Calculated properties

(NH2 + H)/Si(100)-(2×1) (one pair per dimer, all NH2 on one side of the row), O atom (bonded to C and Al; accepting an H bond from N) of intact adsorbed AlMe2(OiPr), coverage 0.85 per nm² by r²SCAN ΔSCF on r²SCAN+rVV10 geometries (remark: its lab check passed, but had no case like this) -> core-level O 1s binding energy (from the vacuum level of the adsorbate-free surface, calibrated to one measured line) 534.67 eV
non-crystalline Ta3N5, one N2 molecule, at one cell's lowest site, centred 2.73 Å from the nearest atom of the undisturbed glass, closest contact N to Ta 2.56 Å by PBE0-D3(BJ) on r²SCAN+rVV10 geometries (remark: not checked against measurements; a learned potential made the glass; for the intact gas, which may also react with the glass) -> solution energy (from the free gas, negative if bound) -0.14 eV
rutile TiO2 (No. 136), Tc_{Ti}, charge -1, spin 1, about D2h symmetry, nucleus: Tc with 6 O at 2.00 to 2.05 Å, part of the defect and with the most spin by DD-PBE0 on HSE06 geometries (remark: transition-metal guests' couplings missed their lab check; the orbital term is left out, and may be large) -> isotropic ⁹⁹Tc hyperfine coupling a -352 MHz, axial ⁹⁹Tc hyperfine coupling b (A∥ = a + 2b) 56.0 MHz
monoclinic ZrO2, Ge_{Zr}–Hf_{Zr} pair, charge -2 by r2SCAN meta-GGA (remark: such values missed their lab check, which had only other elements) -> initial-state Zr 3d binding-energy shift from the perfect crystal (one atom 3.3 Å from the defect's centre) -0.40 eV, initial-state Zr 3d binding-energy shift from the perfect crystal (one atom 3.7 Å from the defect's centre) -0.43 eV, initial-state Zr 3d binding-energy shift from the perfect crystal (one atom 4.2 Å from the defect's centre) -0.43 eV, initial-state Zr 3d binding-energy shift from the perfect crystal (one atom 4.4 Å from the defect's centre) -0.24 eV
an adatom of Cl on free-standing monolayer SnO by dielectric-dependent range-separated hybrid r²SCAN (remark: the defect holds the carrier little better than the perfect sheet does; an unsure charge correction; such values missed their lab check) -> transition level above valence band (-1/-2) 5.34 eV, transition level below conduction band (-1/-2) 0.28 eV, transition level relative to the vacuum level (-1/-2) -1.71 eV
an O vacancy near the interface of amorphous Al2O3 on β-Ga2O3(-201), 1.4 Å into the amorphous Al2O3 from interface 1, at a site bonded to 3 Al by HSE06 hybrid DFT (remark: one site in one model; a metastable level; a lower structure may be missing; this method missed its lab check) -> transition level above valence band of β-Ga2O3 (+2/+1) 4.17 eV, transition level below conduction band of β-Ga2O3 (+2/+1) 0.03 eV, transition level above valence band of amorphous Al2O3 (+2/+1) 3.49 eV, transition level below conduction band of amorphous Al2O3 (+2/+1) 1.95 eV
SiO2 on pseudomorphic Si0.5Ge0.5(001) with the in-plane lattice constant of Si, Si dangling bond (backed by two Si and one Ge, a centre of the Pb family) near the interface, 0.9 Å into the Si0.5Ge0.5 from interface 1, total charge 0, reaction: Si• + HF → Si-F + H by HSE06 hybrid DFT (remark: one path at one site in one model; the released atom ends up bonded, not free; an end point may not be fully relaxed; more than one step, with one saddle converged; not checked against measurements) -> forward barrier 1.39 eV
amorphous SiO2 with a surface OH density of 4.1 nm⁻², etch step (*O)3SiF + HF(g) + MeOH(g) → (*O)2SiF2 + *OH + CH3OH(g) (HF breaking the Si-O back bond, with MeOH as the proton's relay), at the Si that starts bonded to F at 1.58, O at 1.60, O at 1.61 and O at 1.63 Å, whose 1.63 Å bond breaks, 1.45 nm² cell by r²SCAN+rVV10 (remark: one patch of a glass that a learned potential made; one site of one small amorphous model; the reference surface relaxed to a lower form; the surface is metastable, as it has a lower form) -> change in the cell's outward dipole (after the step, with any gaseous product gone, from the surface before the step) 0.03 e Å
cubic TiN (No. 225), adsorbed Cu* on the (100) facet, unreconstructed, with the step along [010], on the vicinal (501) surface with terraces 10.5 Å wide, one Cu per 8.4 Å of step, with Cu in the terrace's middle, bonded to 1 N of the terrace and 3 Ti of the terrace by r²SCAN+rVV10 on rescaled PBEsol geometries (remark: not checked against measurements) -> energy relative to its best terrace site 0.02 eV
amorphous Ga-Zn oxide (Ga:Zn = 1:1), Zn atom (bonded to 3 O and 1 H; to 4 O without the defect; 2.10 Å from the defect) at an O vacancy holding one H (charge +1; as H on metal; the missing O was bonded to 1 Ga and 3 Zn; nearest metals Ga at 1.9 Å, Zn at 2.1 Å, Zn at 2.7 Å, Ga at 2.8 Å and Zn at 3.1 Å) by r2SCAN meta-GGA (remark: such values missed their lab check; a learned potential made the glass) -> quadrupole coupling C_Q of ⁶⁷Zn 49.0 MHz, field-gradient asymmetry η 0.25
the reaction cyclo[CCH2CH2CHCHCH2CHCH]* + O* → cyclo[CCH2CH2CHCCH2CHCH]* + OH* on Rh(100) by optB88-vdW//rev-vdW-DF2 (remark: not checked against measurements) -> reaction energy (each species adsorbed separately) -0.25 eV
a-InGaZnO4 obtained at a quenching rate of 270 K ps⁻¹, nearest metal to an H on metal at an O vacancy holding one H (charge -1; with two electrons trapped on metals) by LAK on r²SCAN geometries (remark: such values missed their lab check; a learned potential made the glass; most sites may ionize in a larger cell; most sites include a lasting rearrangement of the glass; most sites are probably less stable than at charge +1) -> size of the quadrupole coupling C_Q of ⁶⁷Zn (mean over 9 sites where that is Zn) 28.4 MHz, size of the quadrupole coupling C_Q of ⁶⁷Zn (lowest of 9 sites where that is Zn) 16.8 MHz, size of the quadrupole coupling C_Q of ⁶⁷Zn (highest of 9 sites where that is Zn) 54.1 MHz, scatter (1σ) of the size of the quadrupole coupling C_Q of ⁶⁷Zn (over 9 sites where that is Zn) 13.2 MHz
gas-phase abstraction Co(EtCp)2 + H → Co(cyclo[C(CH2CH2)CHCHCHCH])(EtCp) + H2 by ωB97X-D3(BJ) (remark: a species has a lower, rearranged form) -> Hirshfeld charge on the Co in the first product 0.11 e
amorphous indium gallium zinc oxide with an atomic ratio of In:Ga:Zn = 10:1:1, O atom (neighbours In at 2.14 Å (which has 5 O), In at 2.15 Å (5 O), In at 2.26 Å (6 O), In at 2.40 Å (5 O); 2.37 Å from the defect) at an O vacancy (charge +2; the missing O was bonded to 4 In; nearest metals In at 2.1 Å, In at 2.2 Å, In at 2.5 Å, In at 2.6 Å and Zn at 3.4 Å) by r2SCAN meta-GGA (remark: such values missed their lab check; a learned potential made the glass) -> quadrupole coupling C_Q of ¹⁷O 4.27 MHz, field-gradient asymmetry η 0.22
amorphous In-Zn-O with In:Zn = 1:1, Zn atom (bonded to 4 O; 3.68 Å from the defect) at an O vacancy holding one H (charge +1; as H on metal; the missing O was bonded to 1 In and 2 Zn; nearest metals Zn at 1.7 Å, Zn at 1.9 Å, In at 2.2 Å, Zn at 3.3 Å and Zn at 3.5 Å) by r2SCAN meta-GGA (remark: not checked against measurements; a learned potential made the glass; without the cell's charged background, about 0.2 eV higher per unit of positive charge; with the core hole its sign may differ) -> initial-state Zn 1s binding-energy shift (relative to its element's mean in the defect-free film) 0.47 eV, initial-state Zn 1s binding-energy shift (relative to the same atom without the defect) 0.12 eV
an O vacancy near the interface of amorphous HfO2 on amorphous SiO2 (model 2), 1.8 Å into the amorphous HfO2 from interface 1, total charge 0, reaction: among the atoms of the O vacancy + H2, a step that breaks Hf-O, Hf-O, Hf-H, Hf-H, Hf-O and Hf-O and forms Hf-H, Hf-H, Hf-O and Hf-H by r²SCAN+rVV10 (remark: one path at one site in one model; not checked against measurements) -> reaction energy (final less initial state) -0.74 eV
acid hydrolysis of the Ge-H bond of Ge(SiH3)3-H (a cluster model of SiGe) with H3O⁺ in aqueous solution, 3 further explicit waters, etchant at 1 mol/L, direct path with no adduct by ωB97M-V/C-PCM//B3LYP-D4 (remark: this method missed its lab check) -> Gibbs energy of the reactant complex relative to the separated reactants (25 °C) 44.7 kJ/mol, Gibbs energy of the transition state relative to the separated reactants (Ge-O forms, Ge-H breaks and H transfer, 25 °C) 152.8 kJ/mol, Gibbs energy of the product complex relative to the separated reactants (25 °C) 45.7 kJ/mol
CoAl-on-CoAl(110) thermal ALD (Al/Co-terminated surface) with CoCp₂, Al(CH3)3 and H2 dosed in that order, doses: 10 Pa for 2 s then 100 Pa for 10 s then 100 Pa for 10 s, with 5 s purges by a mean-field microkinetic model on RPBE//rev-vdW-DF2 (worse than guessing on published processes) (remark: this model missed its lab check; the model has no sink for the precursor's carbon, so any that stays limits growth; the cycles deposit an excess of the co-reactant's metal, with solid C favoured) -> net Co growth per cycle (400 °C) 0.012 atoms/nm²
elementary step *N2H4 → 2 *NH2 on Mo(110) in the presence of 1.1 preadsorbed C6H6 species per nm², 1.75 nm² cell by r²SCAN+rVV10//rev-vdW-DF2 (remark: the same calculation in rev-vdW-DF2 missed its lab check on clean surfaces' barriers; the clean surface's cell may differ in width) -> energy of the transition state less that on the clean surface, both relative to the gas 0.38 eV
polar orthorhombic (Pca21) HfO2 with Al on 6.25% of the cation sites and H on 3.12% of the anion sites, stress-free, one quasi-random Hf30Al2O62H2 cell by r2SCAN meta-GGA -> mean static permittivity (at fixed strain) 21.7, static permittivity along the long axis a (at fixed strain) 18.7, static permittivity along b (at fixed strain) 23.7, static permittivity along the polar axis c (at fixed strain) 22.8
amorphous Ga-Zn-O with Ga:Zn = 1:5, O atom (neighbours Zn at 1.89 Å (which has 2 O), Zn at 2.00 Å (4 O), Zn at 2.02 Å (4 O), Zn at 2.04 Å (4 O); 3.28 Å from the defect) at an O vacancy holding one H (charge 0; as H on metal; the missing O was bonded to 4 Zn; nearest metals Zn at 1.9 Å, Zn at 2.0 Å, Zn at 2.1 Å, Zn at 2.4 Å and Zn at 3.6 Å) by r2SCAN meta-GGA (remark: a learned potential made the glass; this form is never the stable one in HSE06) -> net s spin on the atom (in its PAW sphere) 0.004 electrons, net p spin on the atom (in its PAW sphere) 0.045 electrons
substitutional Al (Si site) at the (101) twin boundary of NiSi in the MnP structure, 0.99 solute atoms per nm² by r²SCAN + Landauer transport (remark: this method missed its lab check on pure metals' clean boundaries; a lower structure may exist; may not be converged) -> specific resistance added to the clean boundary's 0.2 fΩ m², specific resistance 1.87 fΩ m², mean electron reflection probability 53.9 %, Landauer conductance per area 0.2877 ×10¹⁵ S/m²
bare monoclinic-phase HfO2 (001) substrate, surface Hf atom (bonded to 6 O and H; 1.2 Å below the adsorbate-free surface's top heavy atom) beside reacted B2H6 (split into BH2 (on Hf and O) and BH4 (on Hf)), coverage 0.95 per nm² by HSE06 ΔSCF on r²SCAN+rVV10 geometries (remark: its lab check passed, but had no case like this; the surface is metastable, as it has a lower form; other products may be lower; less sure for a transition metal in a compound) -> core-level Hf 4f7/2 binding-energy shift (relative to the substrate's own line) 0.23 eV
hexagonal Pd2Si (No. 189), Ca diffusing by the vacancy mechanism, on Pd's site, paired with a vacancy of Pd by optB86b-vdW on r²SCAN geometries (remark: not checked against measurements; the host rearranges differently round the pair and the lone vacancy) -> solute-vacancy binding energy (positive if they attract) 0.14 eV